r²SCAN run on alpha-quartz SiO2 in P3221, Ga on Si's site next to interstitial Na, charge 0 (remark: such values missed their lab check) finished: initial-state chemical shift of the oxygen 1s binding energy for one atom 1.4 Å from the centre of the defect, referenced to the perfect lattice = -0.71 eV, initial-state chemical shift of the oxygen 1s binding energy for one atom 1.5 Å from the centre of the defect, referenced to the perfect lattice = -0.62 eV, initial-state chemical shift of the silicon 2p binding energy for one atom 2.7 Å from the centre of the defect, referenced to the perfect lattice = -0.31 eV, initial-state chemical shift of the oxygen 1s binding energy for one atom 2.7 Å from the centre of the defect, referenced to the perfect lattice = -0.97 eV, initial-state chemical shift of the silicon 2p binding energy for one atom 2.8 Å from the centre of the defect, referenced to the perfect lattice = -0.29 eV, initial-state chemical shift of the oxygen 1s binding energy for one atom 2.9 Å from the centre of the defect, referenced to the perfect lattice = -0.92 eV